| crystal | space group | system | theory | mean O–Mo distance (defect O to 3 Mo neighbours) [Å] |
|---|---|---|---|---|
| 2H-MoS2 | P63/mmc | O on S's site next to a vacancy of S, 2H polytype, at the measured lattice, charge 0, C3v symmetry | RPBE | 2.057 |